Calculated properties

According to DFT-HSE06, V_Al–Ge_Al in alpha-aluminum oxide (charge -1, spin 1/2, about C1 symmetry, nucleus: O with 4 Al at 1.87 to 2.02 Å, 2.5 Å from the atom with the most spin) has a l = 1 component of the spin population in the atom's PAW sphere of 0.091 electrons.
At the DFT-HSE06 level, V_Si in β-silicon nitride (charge -1, spin 1/2, about C1 symmetry, nucleus: N with 3 Si at 1.73 to 1.75 Å, 2.85 Å from the atom with the most spin) shows a l = 1 component of the spin population in the atom's PAW sphere of 0.015 electrons.
At the DFT-HSE06 level, H_i–N_O in baddeleyite (zirconium dioxide) (charge +1, spin 1/2, on the O site with 3 Zr at a mean 2.09 Å, about C1 symmetry, nucleus: O with 3 Zr at 2.07 to 2.15 Å, 2.67 Å from the atom with the most spin) (remark: this charge is never the stable one) shows a l = 1 component of the spin population in the atom's PAW sphere of 0.015 electrons.
At the DFT-HSE06 level, Si_Hf in monoclinic hafnia (charge -1, spin 1/2, about C1 symmetry, nucleus: O with 3 Hf at 2.07 to 2.13 Å, 2.76 Å from the atom with the most spin) shows a l = 1 component of the spin population in the atom's PAW sphere of 0.021 electrons.
At the DFT-HSE06 level, V_Zr–V_O in HZO (HfZrO4) (Pc) (polar orthorhombic phase, Hf and Zr in alternate (001) planes, charge -1, spin 1/2, on the O site with 1 Hf and 2 Zr at a mean 2.11 Å, about C1 symmetry, nucleus: O with 2 Hf at 2.09 Å, 1 O at 2.21 Å and 1 Zr at 2.73 Å, with the most spin) (remark: this charge is never the stable one) shows a l = 1 component of the spin population in the atom's PAW sphere of 0.586 electrons.
At the DFT-HSE06 level, F_i in IGZO (InGaZnO4) (P2/m) (Ga and Zn ordered in rows, charge +2, spin 3/2, about Cs symmetry, nucleus: O with 1 Ga at 1.90 Å and 2 Zn at 2.03 Å, with the most spin) shows a l = 1 component of the spin population in the atom's PAW sphere of 0.528 electrons.
According to DFT-HSE06, V_Ga in β-gallium(III) oxide (charge +2, spin 3/2, on the Ga site with 4 O at a mean 1.84 Å, about C1 symmetry, nucleus: O with 2 Ga at 1.98 to 2.00 Å, with the most spin) (remark: a lower, rearranged state exists; the state is in doubt; the ground state is unsure) has a l = 1 component of the spin population in the atom's PAW sphere of 0.741 electrons.
At the DFT-HSE06 level, V_Zn–Ga_Zn in wurtzite zinc oxide (charge +1, spin 1, about Cs symmetry, nucleus: O with 3 Zn at 2.00 to 2.01 Å, with the most spin, mean of 2 alike) shows a l = 1 component of the spin population in the atom's PAW sphere of 0.685 electrons.
At the DFT-HSE06 level, C on Si's site next to interstitial O in alpha-quartz SiO2 (P3221) (charge +1, spin 1/2, about C1 symmetry, nucleus: O with 1 O at 1.33 Å, part of the defect and with the most spin) shows a l = 1 component of the spin population in the atom's PAW sphere of 0.600 electrons.
At the DFT-HSE06 level, Cu on Ti's site in anatase TiO2 (I41/amd) (charge +1, spin 2, about Cs symmetry, nucleus: O with 3 Ti at 1.90 to 2.04 Å, 3.87 Å from the atom with the most spin, mean of 2 alike) (remark: a lower, rearranged state exists) shows a l = 1 component of the spin population in the atom's PAW sphere of 0.046 electrons.
According to DFT-HSE06, F_O in alpha-quartz germania (P3121) (charge 0, spin 1/2, about C1 symmetry, nucleus: O with 2 Ge at 1.74 to 1.78 Å, 1.78 Å from the atom with the most spin) (remark: this charge is never the stable one) has a l = 1 component of the spin population in the atom's PAW sphere of 0.093 electrons.
According to DFT-HSE06, a vacancy of Sr in tetragonal SrTiO3 (I4/mcm) (charge -1, spin 1/2, about C1 symmetry, nucleus: O with 2 Ti at 1.86 to 1.98 Å and 3 Sr at 2.68 to 2.83 Å, 2.79 Å from the atom with the most spin, mean of 2 alike) (remark: this charge is never the stable one; some of the distortion may be the host's own) has a l = 1 component of the spin population in the atom's PAW sphere of 0.019 electrons.